DFT results

Al7 B1 N8 [Cm], Ni incorporated on the Al sublattice, an ordered alloy, on the 4b site with 4 N neighbours at a mean 1.90 Å | DFT (r2SCAN) | nearest-neighbour Ni–N distance, charge state -2 2.00 Å | displacement of Ni from the lattice site in charge state -2 0.30 Å | nearest-neighbour Ni–N distance, charge state -3 1.96 Å | displacement of Ni from the lattice site in charge state -3 0.60 Å